- anti-CdI2-type Ta2C, bismuth-on-tantalum substitution (BiTa), 1 of 18 replaced: MACE-MPA-0 (machine-learned potential) ΔE_sub 4.8 eV
- TaSi3C4 in No. 38, scandium-on-tantalum substitution (ScTa), 1 of 4 replaced: MACE-MPA-0 (machine-learned potential) ΔE_sub -0.9 eV
- Ge5Si5C2 in No. 1, neutral germanium-site vacancy (VGe) (site 4 of 5), 24-site supercell, all Δμ = 0 relative to the elemental phases: GGA-PBEsol defect formation energy 0.8 eV
- AlB2 in No. 191, platinum-on-aluminum substitution (PtAl), 1 of 24 replaced: HSEsol+SOC density of states N(E) averaged over approximately E_F ± 0.4 eV 0.114 states/eV per atom
- LaPtBN in No. 129: GGA-PBEsol elastic modulus C33 362.6 GPa, elastic modulus C44 74.78 GPa, polycrystalline Poisson's ratio ν (Hill average) 0.296, aggregate compressional wave velocity V_P 5.345 km s⁻¹, transverse elastic wave velocity in the polycrystal 2.876 km s⁻¹, elastic Debye temperature θ_D 395.4 K
- (110)-oriented RhPt2Al3 surface in No. 123, 10.3 Å thick film: optB88-vdW density of states N(E) averaged over approximately E_F ± 0.2 eV 0.304 states/eV per atom
- Sr2La2MgIn3 in No. 160: HSE computed band-gap energy 0.0 eV
- ZrS3 in P21/m, In substituting for Zr, 1 in 8: rVV10 total magnetic moment per cell 1 μ_B, maximum spin magnetic moment on a single atom 0.137 μ_B
- CaRhAsF in No. 129, neutral arsenic-site vacancy (VAs), 32-site supercell, all Δμ = 0 relative to the elemental phases: HSE (remark: doubtful: it includes the strain energy of another functional's geometry) defect formation energy 1.4 eV
- ScRuFe2C in No. 123, neutral ruthenium-on-iron antisite (RuFe), 30-site supercell, all Δμ = 0 relative to the elemental phases: HSE (remark: doubtful: it includes the strain energy of another functional's geometry) defect formation energy -0.7 eV
- Tl4ZrTe4 in No. 12, iodine-on-tellurium substitution (ITe) (next to 4 Tl and 2 Zr), 1 of 12 replaced: r²SCAN ΔE_sub -0.1 eV
- (11-20)-oriented RbLiTeCl6 surface in No. 149, 9.9 Å thick film: optB88-vdW (remark: doubtful: it includes the strain energy of another functional's geometry) surface energy σ 0.4 J/m²